| crystal | case | theory | longest Si–H bond in the adsorbed species [Å] | length of the Si–Si bond in the adsorbed state [Å] |
|---|---|---|---|---|
| Si₂H₆ adsorbate on the Ni/Si-terminated NiSi(111) surface carrying 1.9 C2H5C5H4 per nm² | 1.54 nm² surface supercell | rev-vdW-DF2 | 1.50 | 2.35 |